Computed values

Si: silicon with 1 F and 2 Si added, structure 05c48e by PBEsol => energy from the start -0.36 eV
ZrO2: monoclinic ZrO2 with 3 C and 1 H added, and 2 O removed, in charge state +1, structure 0714e2 by r2SCAN => energy from the start -6.03 eV
HfO2: polar orthorhombic HfO2 with 1 Al and 3 H added, and 1 Hf removed, structure 920df9 by r2SCAN => energy from the start -1.24 eV
MgO: MgO with 1 C, 1 O and 3 H added, and 1 Mg removed, in charge state +1, structure 36ec1d by PBEsol => energy from the start 0.33 eV
SiO2: α-quartz with 1 N and 2 Si added, and 1 O removed, in charge state −1, structure 374027 by PBEsol => energy from the start -4.75 eV
SiC: 4H-SiC with 1 C, 1 O and 1 P added, in charge state −1, structure 5d3a17 by PBEsol => energy from the start -0.15 eV
Al2O3: α-Al2O3 with 2 N added and 1 O removed, in charge state −2, structure 2a497b by r2SCAN => energy from the start -2.14 eV
AlN: AlN with 2 B and 1 Si added, and 2 Al removed, in charge state +2, structure 1d6e59 by PBEsol => energy from the start 0.07 eV
InP: InP with 1 Si and 2 H added, and 2 In removed, structure fc014e by PBEsol => energy from the start -1.47 eV